Calculated properties

Calculations on the gas-phase ligand exchange MoO2(acac)2 + SiH(CH3)3 → MoH(O)2(acac) + Si(CH3)3(OC(CH3)(CHC(CH3)(O))) (acac: acetylacetonate) with PW6B95-D3(BJ)//ωB97X-D3(BJ) (remark: not checked against measurements) yield an enthalpy change of the reaction at 298 K of 63.8 kJ mol⁻¹.
Calculations on a C atom (bonded to 3 H, and to Hf of the surface) of intact adsorbed AlMe3 on fluorinated m-HfO₂(-111) at a coverage of 18.3 F atoms nm⁻² (adsorption density 0.76 nm⁻²) with r²SCAN ΔSCF on r²SCAN+rVV10 geometries (remark: its lab check passed, but had no case like this; the surface is metastable, as it has a lower form; partly dissociated, with a bond stretched by over 18%; at best metastable, as a reacted form is lower; a bond of the surface opens) yield a binding energy E_b of the carbon 1s level with respect to the vacuum level of the surface without adsorbates (calibrated to one measured line) of 290.15 eV.
Calculations on the decomposition of SiH₃CH₃* to CH₃* + SiH₃* on Cp-covered Co/Si-terminated CoSi(100) at 1.9 Cp/nm² (periodic surface cell of 1.56 square nanometres) with r²SCAN+rVV10//rev-vdW-DF2 (remark: the same calculation in rev-vdW-DF2 missed its lab check on clean surfaces' barriers; the slab's lower magnetic state isn't used) yield an activation energy of the reverse reaction from the separately adsorbed products of 1.33 eV and an apparent activation barrier, referenced to the gas-phase reactant of -0.29 eV.
Calculations on anti-site disordering in vanadium disilicide (space group P6₂22) (chemical long-range order 0.50 (1 ordered, 0 random), started with aligned moments, no lattice vibrations, averaged over all directions, both spin channels combined as parallel resistors) with r²SCAN + Kubo-Greenwood on PBEsol geometries (remark: not checked against measurements; spin mixing could raise it; the host has few or slow carriers, so it may be off severalfold; the lattice partly rebuilt itself on relaxing; a cell changed shape, which a film might not allow; this functional tends to overestimate metals' moments) yield a residual electrical resistivity of 208 uOhm cm.
Calculations on the gas-phase abstraction Ru(cod)(CO)3 + NH2 → Ru(cyclo[CH2CH2CHCHCH2CHCHCH])(CO)3 + NH3 (cod: 1,5-cyclooctadiene) with ωB97X-D3(BJ) yield an entropy of activation at 298 K with respect to the free reactants (doublet channel, 1 bar standard state) of -138.8 J/(mol K) and a ZPE contribution to ΔH‡ relative to the separated reactants on the doublet surface of -3.2 kJ mol⁻¹.
With r²SCAN+rVV10, we obtain for the Pt interstitial (Ptᵢ) in rhombohedral bismuth(III) telluride a Q_Bader(Pt), q = 0 of -0.55 e.
Calculations on an O atom (bonded to 3 Ga; 3.07 Å from the defect) at interstitial H (charge -1; as a hydroxyl; nearest metals Ga at 2.4 Å, Ga at 2.6 Å, Ga at 2.7 Å, Ga at 2.7 Å and Ga at 2.8 Å) in amorphous indium gallium oxide with an atomic In:Ga ratio of 1:5 with DFT (r2SCAN) (remark: such values missed their lab check; a learned potential made the glass; metals trap two of the electrons, and in HSE06 such forms are almost never as stable as charge +1) yield a C_Q (e²qQ/h) of ¹⁷O of 5.02 MHz and an asymmetry parameter of the nuclear quadrupole interaction of 0.22.
With DFT (r2SCAN), we obtain for Ag diffusing by the vacancy mechanism in nickel disilicide (space group Fm-3m) (replacing silicon, with a silicon-site vacancy as its partner) (remark: not checked against measurements) a binding energy of the solute–vacancy pair (positive values mean binding) of -0.20 eV.
With r²SCAN with HSE06 band edges, we obtain for the Au interstitial (Auᵢ) in gallium(III) phosphide (best-case growth conditions for incorporation, μ_Au = 0 eV with the elemental standard state as zero) (remark: a lower state may be missing; the defect may not keep this charge in a larger cell; an unsure finite-size correction; not checked against measurements) a formation energy in the +3 charge state with the Fermi level at the valence band maximum of 3.02 eV.
With DFT (r2SCAN), we obtain for an O atom (bonded to 3 In and 1 Zn; 3.33 Å from the defect) at interstitial H (charge -1; as H on metal; nearest metals In at 1.8 Å, In at 1.9 Å, In at 2.8 Å, Ga at 3.1 Å and In at 3.5 Å) in amorphous InGaZnO_x (In/Ga/Zn molar ratio 5/1/6) (remark: such values missed their lab check; a learned potential made the glass; usually not the lowest form at this charge; includes a lasting rearrangement of the glass; the sign means little, as η is near 1) a C_Q (e²qQ/h) of ¹⁷O of 3.23 MHz and an asymmetry parameter of the nuclear quadrupole interaction of 0.90.
With DFT (r2SCAN), we obtain for an O atom (bonded to 3 Ga; 3.44 Å from the defect) at an O vacancy holding one H (charge -1; as H on metal; the missing O was bonded to 3 Ga; nearest metals Ga at 1.7 Å, Ga at 1.9 Å, Ga at 2.1 Å, Ga at 3.1 Å and Ga at 3.3 Å) in amorphous form of Ga₂O₃ (remark: such values missed their lab check; a learned potential made the glass; metals trap two of the electrons; includes a lasting rearrangement of the glass) a C_Q (e²qQ/h) of ¹⁷O of 5.73 MHz and an asymmetry parameter of the nuclear quadrupole interaction of 0.17.
With PBEsol on HSE06 geometries, we obtain for a substitutional Mn impurity at the Hf site (MnHf) in hafnium orthosilicate (space group I4₁/amd) (charge +1, spin 2, about Cs symmetry, nucleus: Mn with 6 O at 1.89 to 2.10 Å, part of the defect and with the most spin) (remark: not checked against measurements; the ground state is unsure) a C_Q(⁵⁵Mn) of -32.4 MHz.
Calculations on a substitutional Cd impurity at the Al site (CdAl) in Mo₃Al (space group Pm-3n) (Δμ_i ≤ 0 and vacancy E_f ≥ 0 as the only bounds on the rich limits, no limits from other compounds) with DFT (r2SCAN) (remark: not checked against measurements) yield a heat of solution of bulk cadmium at the Mo-rich limit of 1.37 eV and a heat of solution of bulk cadmium at the Al-rich limit of 2.39 eV.
Calculations on the reaction Li* + DME(g) → Li(DME)* (DME = 1,2-dimethoxyethane) at a top Li atom (originally bonded to 5 F) on (100) LiF (in-plane supercell area: 1.18 nm2) with r²SCAN+rVV10 (remark: not checked against measurements) yield an energy of reaction for ligand uptake of -0.68 eV.
With PBE0-D4//rev-vdW-DF2, we obtain for gaseous AlC9H23N2O in the saturated vapor over solid Al2(C7H17N2O)2(Me)4 (C7H17N2O has SMILES CN(C)CC([O-])CN(C)C) (molecular crystal (P-1, 1 f.u. per primitive cell), hypothetical In-analogue packing, disordered crystal modelled with a single ordered arrangement) (remark: the same calculation in rev-vdW-DF2 missed its lab check on differences between like compounds; melting and decomposition are ignored; this method overstates metal-organics' vapor pressures, on average over tenfold) an amount fraction at the temperature at which the equilibrium vapour pressure is 1 Torr of 0.00033.
Calculations on MeCpH_ads → MeCp_ads + H_ads on Rh(100) (MeCpH: 1-methylcyclopentadiene) with RPBE//rev-vdW-DF2 yield a forward barrier E_a,fwd, referenced to the adsorbed reactant of 0.24 eV and an apparent activation barrier, referenced to the gas-phase reactant of -0.71 eV.
With optB88-vdW//rev-vdW-DF2, we obtain for the reaction 4/5 Ti5Si3(s) + TiCl4(g) → 3/5 Ti5Si4(s) + 2 TiCl2(s) (remark: this method missed its lab check, putting depositions too far uphill) a ZPE-uncorrected reaction energy (electronic energies only) of -1.72 eV, a Gibbs reaction energy at 200 °C, all gases at 1 bar each of -0.50 eV, a Gibbs reaction energy at 300 °C, all gases at 1 bar each of -0.27 eV and a Gibbs reaction energy at 400 °C, all gases at 1 bar each of -0.03 eV.
With HSE06 on r²SCAN geometries, we obtain for a Ga atom (bonded to 4 O; 3.06 Å from the defect) at an O vacancy with one H 2.2 Å away (charge -1; as H on metal; the missing O was bonded to 2 Ga and 1 Zn; the metals nearest to the vacant site are Ga at 1.6 Å, Ga at 1.6 Å, Zn at 2.1 Å, Ga at 3.2 Å and Zn at 3.4 Å) in a-InGaZnO₄ obtained at a quenching rate of 3 K ps⁻¹ (remark: such values missed their lab check; a learned potential made the glass; metals trap two of the electrons, and in HSE06 such forms are almost never as stable as charge +1; the sign means little, as η is near 1) a ⁷¹Ga NMR quadrupolar coupling parameter C_Q of -15.2 MHz.
With r²SCAN on r²SCAN+rVV10 geometries, we obtain for a C atom (in CO; bonded to O, and to O of the surface) of reacted Cr(CO)6 (split into C4CrO4 (on Ir), CO2 (with O from the slab, with no bond to the surface) and CO (on Ir)) on Ir(111) slab with a p(2×2) array of O adatoms in threefold fcc positions (¼ monolayer) (adsorption density 0.98 nm⁻²) (remark: other products may be lower) a ground-state partial charge on C from Bader analysis of 2.23 e, a Bader charge on C in the core-hole state, including the charge of the hole of 0.94 e and a Bader electron gain ΔN of the adsorbate in response to core ionization (overestimates the transferred charge) of 1.59.
With rev-vdW-DF2, we obtain for the band of the symmetric Si-C stretch of CH3 bonded to Si (mixed with the symmetric Si-O stretch of O bonded to two Si; one mode per cell) at the reacting site after the step O-H* + SiMe3(NMe2) → O-SiMe3* + HNMe2 on (OH + H)/Si(100)-(2×1) with one pair on every dimer and all pairs oriented alike along the row (slab model with a cell area of 1.2 nm²) (remark: the product may have lower forms) a harmonic frequency ω of 633 cm⁻¹.
Calculations on an O atom (bonded to 4 In; 3.39 Å from the defect) at an O vacancy holding one H (charge +1; as H on metal; the missing O was bonded to 3 In; nearest metals In at 2.1 Å, In at 2.2 Å, In at 2.3 Å, In at 3.1 Å and In at 3.2 Å) in amorphous form of In₂O₃ with DFT (r2SCAN) (remark: such values missed their lab check; a learned potential made the glass) yield a C_Q (e²qQ/h) of ¹⁷O of 1.70 MHz and an asymmetry parameter of the nuclear quadrupole interaction of 0.35.
With RPBE on r²SCAN geometries, we obtain for Cu migration by the vacancy mechanism in NbSi2 (space group P6222) (on Nb's site, paired with a vacancy of Nb) (remark: not checked against measurements; an upper bound; activation energies built on it missed their lab check) a migration barrier in all three dimensions of 4.30 eV and an E_saddle,max (solute hops) − E_min (solute–vacancy pair) of 3.92 eV.
With binary-encounter-Bethe (BEB) theory on G0W0 levels//ωB97X-D3(BJ), we obtain for gaseous AlMe2(iPr-amd) (name: (N,N'-diisopropylacetamidinato)dimethylaluminium) (remark: not checked against measurements) a total EI cross section (10 eV) of 0.482 Å², a total EI cross section (12 eV) of 1.53 Å², a total EI cross section (15 eV) of 5.29 Å², a total EI cross section (20 eV) of 13.7 Å², a total EI cross section (30 eV) of 25.7 Å² and a total EI cross section (50 eV) of 35.1 Å².
Calculations on Ag on Zn's site next to N on O's site in wurtzite ZnO (space group P63mc) (charge +1, spin 1/2, about Cs symmetry, nucleus: O with 4 Zn at 1.93 to 2.03 Å, 4.8 Å from the atom with the most spin) with r²SCAN on HSE06 geometries (remark: this charge is never the stable one; the ground state is unsure; in a test radical the isotropic part was over 25% off the all-electron value) yield an isotropic ¹⁷O hyperfine constant A_iso of 6.90 MHz and an anisotropic part b of the ¹⁷O hyperfine interaction (A∥ = a_iso + 2b) of 2.77 MHz.